Calculated properties

imidazole adsorbed on hydroxylated monoclinic HfO2(-111), with 2.3 terminal OH and 2.3 bridging OH per nm², intact molecule, surface coverage 0.76 nm^-2
functional: r2SCAN+rVV10
shortest bond length between an N atom of the adsorbate and an Hf atom of the surface: 2.33 Å
largest change in d(C–N) from the free to the adsorbed molecule: -0.017 Å